According to r2SCAN+rVV10, Fd-3m TiW(111) [bcc (111)] on Pnma HfSi(001) has a work of separation of 3.63 J/m2, a shortest interatomic distance across the interface of 2.52 Å and an interfacial contact potential of -0.519 eV.
At the r2SCAN+rVV10 level, a V8N(210) [P4_2/mnm]/PdHg(101) [P4/mmm] junction shows a work of separation of 3.69 J/m2, a shortest interatomic distance across the interface of 2.56 Å and an interfacial contact potential of -0.582 eV.
At the r2SCAN+rVV10 level, a ZrO2(110) [Fm-3m]/MgRh2O4(110) [Fd-3m] junction shows a work of separation of 2.30 J/m2, a shortest interatomic distance across the interface of 1.96 Å and an interface dipole of -1.51 eV.
According to r2SCAN+rVV10, a BAsO4(100) [I-4]/BaSe(100) [Fm-3m] junction has a work of separation of 0.365 J/m2, a shortest interatomic distance across the interface of 2.52 Å and an interface dipole of 1.62 eV.
At the r2SCAN+rVV10 level, a BaNiF6(11-20) [R-3m]/Cu2CdSiTe4(001) [I-42m] junction shows a work of separation of 0.765 J/m2, a shortest interatomic distance across the interface of 1.97 Å and an interface dipole of 2.40 eV.
According to r2SCAN+rVV10, Fd-3m Ag2MoO4(111) on P63/mmc WSe2(0001) has a work of separation of 0.536 J/m2, a shortest interatomic distance across the interface of 2.49 Å and an interface dipole of 1.65 eV.
According to r2SCAN+rVV10, C2/c Cu6Sn5(001) on C2/c SrSiO3(11-1) (remark: this method failed a lab check: work of separation) has a work of separation of 0.771 J/m2.
At the r2SCAN+rVV10 level, an AlAs(110) [F-43m]/WSe2(0001) [P6_3/mmc] junction, fit 2 shows a work of separation of 0.244 J/m2, a shortest interatomic distance across the interface of 3.52 Å and an interface dipole of 0.0199 eV.